First-principles data

| Crystal | Space group | Case | Functional | Remark | Result |
|---|---|---|---|---|---|
| Sb2 Se2 Te1 | R-3m | Nb on the Sb site, site fraction 1/14 | HSE06 hybrid DFT | doubtful | calculated widest gap near the Fermi level 0.608 eV |
| ordered GaP0.25As0.25Sb0.5 | I-4 | N on the P site, site fraction 1/4 | r2SCAN meta-GGA | - | substitution energy 1.3 eV |
| Au1 La2 Rh2(1 0 0) slab | P4/mbm | 11.1 Å thick film | HSE06 hybrid DFT | - | density of states within about 0.2 eV of the Fermi level 0.352 states/eV per atom |
| Ru4 Sc1 Zr3 | R-3m | Mg on the Sc site, site fraction 1/4 | HSE06 hybrid DFT | doubtful: it includes the strain energy of another functional's geometry | substitution energy 1.3 eV |
| As1 Pd1 Ru1(1 1 0) slab | F-43m | 12.1 Å thick film | r2SCAN+SOC | - | work function 4.7 eV |
| As2 In3 P1 | P-3m1 | neutral missing P atom, pure-element reservoirs, 24-atom supercell | HSE06 hybrid DFT | doubtful: it includes the strain energy of another functional's geometry | defect formation energy 0.2 eV |
| In3 La3 Mg1 Sr1 | R3m | - | HSE06 hybrid DFT | - | density of states within about 0.4 eV of the Fermi level 0.521 states/eV per atom |
| ordered PtSSe0.8Te0.2 | P3m1 | neutral antisite Pt on the Se sublattice (site 3 of 4), 45-atom supercell | HSE06+D3(BJ) | - | density of states within about 0.4 eV of the Fermi level 0.139 states/eV per atom |